First-principles data

| Compound | Functional | Remark | Result |
|---|---|---|---|
| gas-phase reaction Ga(NMe2)3 + H2O → Ga(NMe2)2(OH) + HNMe2 | transition-state theory on PBE0-D3(BJ) | not checked against measurements; the saddle lies below the separated products; the reactants first form a complex; the barrier from the reactants' complex may be much higher | log10 of the rate per molecule in s⁻¹ at a co-reactant partial pressure of 100 Pa and 200 °C 5.0; log10 of the rate per molecule in s⁻¹ at a co-reactant partial pressure of 100 Pa and 300 °C 4.6; log10 of the rate per molecule in s⁻¹ at a co-reactant partial pressure of 100 Pa and 400 °C 4.3 |
| gas-phase reaction Mn(MeCp)(CO)3 + H2O → Mn(OH)(CO)3 + MeCpH | transition-state theory on ωB97M(2)//PBE0-D3(BJ) | not checked against measurements; the saddle lies below the separated products; far from the other functionals; the barrier from the reactants' complex may be much higher | log10 of the rate per molecule in s⁻¹ at a co-reactant partial pressure of 100 Pa and 200 °C -24.9; log10 of the rate per molecule in s⁻¹ at a co-reactant partial pressure of 100 Pa and 300 °C -20.1; log10 of the rate per molecule in s⁻¹ at a co-reactant partial pressure of 100 Pa and 400 °C -16.7 |
| gas-phase reaction Si2H6 + H2O → SiH3(OH) + SiH4 | transition-state theory on ωB97M(2)//PBE0-D3(BJ) | not checked against measurements; the barrier from the reactants' complex may be much higher | log10 of the rate per molecule in s⁻¹ at a co-reactant partial pressure of 100 Pa and 200 °C -15.3; log10 of the rate per molecule in s⁻¹ at a co-reactant partial pressure of 100 Pa and 300 °C -12.0; log10 of the rate per molecule in s⁻¹ at a co-reactant partial pressure of 100 Pa and 400 °C -9.6 |
| gas-phase reaction TiBr4 + NH3 → TiBr3(NH2) + HBr | transition-state theory on PBE0-D3(BJ) | not checked against measurements; the barrier from the reactants' complex may be much higher | log10 of the rate per molecule in s⁻¹ at a co-reactant partial pressure of 100 Pa and 200 °C -4.3; log10 of the rate per molecule in s⁻¹ at a co-reactant partial pressure of 100 Pa and 300 °C -3.0; log10 of the rate per molecule in s⁻¹ at a co-reactant partial pressure of 100 Pa and 400 °C -2.0 |
| the gas-phase reaction B(OEt)3 + H2O → B(OH)(OEt)2 + EtOH | transition-state theory on ωB97M-V//PBE0-D3(BJ) | not checked against measurements; the barrier from the reactants' complex may be much higher | log10 of the rate per molecule in s⁻¹ at a co-reactant partial pressure of 100 Pa and 200 °C -8.0; log10 of the rate per molecule in s⁻¹ at a co-reactant partial pressure of 100 Pa and 300 °C -6.2; log10 of the rate per molecule in s⁻¹ at a co-reactant partial pressure of 100 Pa and 400 °C -4.9 |
| gas-phase reaction Sb(NMe2)3 + H2O → Sb(NMe2)2(OH) + HNMe2 | transition-state theory on CCSD(T)//PBE0-D3(BJ) | not checked against measurements; the barrier from the reactants' complex may be much higher | log10 of the rate per molecule in s⁻¹ at a co-reactant partial pressure of 100 Pa and 200 °C -0.6; log10 of the rate per molecule in s⁻¹ at a co-reactant partial pressure of 100 Pa and 300 °C -0.1; log10 of the rate per molecule in s⁻¹ at a co-reactant partial pressure of 100 Pa and 400 °C 0.3 |
| gas-phase reaction Zn(OiPr)2 + H2S → Zn(OiPr)(SH) + iPrOH | transition-state theory on CCSD(T)//PBE0-D3(BJ) | not checked against measurements; the reactants first form a complex; the barrier from the reactants' complex may be much higher | log10 of the rate per molecule in s⁻¹ at a co-reactant partial pressure of 100 Pa and 200 °C 3.4; log10 of the rate per molecule in s⁻¹ at a co-reactant partial pressure of 100 Pa and 300 °C 3.2; log10 of the rate per molecule in s⁻¹ at a co-reactant partial pressure of 100 Pa and 400 °C 3.0 |
| the gas-phase reaction SiH3Cl + HF → SiH2FCl + H2 | transition-state theory on CCSD(T)//PBE0-D3(BJ) | not checked against measurements; the barrier from the reactants' complex may be much higher | log10 of the rate per molecule in s⁻¹ at a co-reactant partial pressure of 100 Pa and 200 °C -10.7; log10 of the rate per molecule in s⁻¹ at a co-reactant partial pressure of 100 Pa and 300 °C -8.3; log10 of the rate per molecule in s⁻¹ at a co-reactant partial pressure of 100 Pa and 400 °C -6.5 |
| the gas-phase reaction RhF3 + H2 → RhHF2 + HF | transition-state theory on CCSD(T)//PBE0-D3(BJ) | not checked against measurements; the program warned about an electronic state; oxidative addition wasn't searched | log10 of the rate per molecule in s⁻¹ at a co-reactant partial pressure of 100 Pa and 200 °C 6.4; log10 of the rate per molecule in s⁻¹ at a co-reactant partial pressure of 100 Pa and 300 °C 6.0; log10 of the rate per molecule in s⁻¹ at a co-reactant partial pressure of 100 Pa and 400 °C 5.7 |
| the gas-phase reaction NiI2 + SiH4 → NiHI + SiH3I | transition-state theory on ωB97M(2)//PBE0-D3(BJ) | not checked against measurements; the saddle lies below the separated products; oxidative addition wasn't searched | log10 of the rate per molecule in s⁻¹ at a co-reactant partial pressure of 100 Pa and 200 °C -3.6; log10 of the rate per molecule in s⁻¹ at a co-reactant partial pressure of 100 Pa and 300 °C -2.2; log10 of the rate per molecule in s⁻¹ at a co-reactant partial pressure of 100 Pa and 400 °C -1.2 |
| gas-phase reaction In(OMe)3 + NH3 → In(NH2)(OMe)2 + MeOH | transition-state theory on ωB97M-V//PBE0-D3(BJ) | not checked against measurements; the saddle lies below the separated products; the reactants first form a complex; the barrier from the reactants' complex may be much higher | log10 of the rate per molecule in s⁻¹ at a co-reactant partial pressure of 100 Pa and 300 °C 6.3; log10 of the rate per molecule in s⁻¹ at a co-reactant partial pressure of 100 Pa and 400 °C 5.7 |
| gas-phase reaction Al(NEt2)3 + H2O → Al(NEt2)2(OH) + HNEt2 | transition-state theory on ωB97M-V//PBE0-D3(BJ) | not checked against measurements; the saddle lies below the separated products; the reactants first form a complex; the barrier from the reactants' complex may be much higher | log10 of the rate per molecule in s⁻¹ at a co-reactant partial pressure of 100 Pa and 300 °C 6.5; log10 of the rate per molecule in s⁻¹ at a co-reactant partial pressure of 100 Pa and 400 °C 5.8 |
| gas-phase reaction In(OEt)3 + H2S → In(OEt)2(SH) + EtOH | transition-state theory on r²SCAN-D4//PBE0-D3(BJ) | not checked against measurements; the reactants first form a complex; the barrier from the reactants' complex may be much higher | log10 of the rate per molecule in s⁻¹ at a co-reactant partial pressure of 100 Pa and 300 °C 6.5; log10 of the rate per molecule in s⁻¹ at a co-reactant partial pressure of 100 Pa and 400 °C 5.8 |
| gas-phase reaction TiCp(NMe2)3 + NH3 → Ti(NH2)(NMe2)3 + CpH | transition-state theory on PBE0-D3(BJ) | not checked against measurements; the barrier from the reactants' complex may be much higher | log10 of the rate per molecule in s⁻¹ at a co-reactant partial pressure of 100 Pa and 200 °C -8.3; log10 of the rate per molecule in s⁻¹ at a co-reactant partial pressure of 100 Pa and 300 °C -6.4; log10 of the rate per molecule in s⁻¹ at a co-reactant partial pressure of 100 Pa and 400 °C -5.0 |
| gas-phase reaction SiH3Cl + HF → SiH3F + HCl | transition-state theory on ωB97M(2)//PBE0-D3(BJ) | not checked against measurements; the barrier from the reactants' complex may be much higher | log10 of the rate per molecule in s⁻¹ at a co-reactant partial pressure of 100 Pa and 200 °C -8.7; log10 of the rate per molecule in s⁻¹ at a co-reactant partial pressure of 100 Pa and 300 °C -6.6; log10 of the rate per molecule in s⁻¹ at a co-reactant partial pressure of 100 Pa and 400 °C -5.0 |
| gas-phase reaction PEt3 + HF → PEt2F + C2H6 | transition-state theory on r²SCAN-D4//PBE0-D3(BJ) | not checked against measurements; the barrier from the reactants' complex may be much higher | log10 of the rate per molecule in s⁻¹ at a co-reactant partial pressure of 100 Pa and 200 °C -21.5; log10 of the rate per molecule in s⁻¹ at a co-reactant partial pressure of 100 Pa and 300 °C -17.2; log10 of the rate per molecule in s⁻¹ at a co-reactant partial pressure of 100 Pa and 400 °C -14.2 |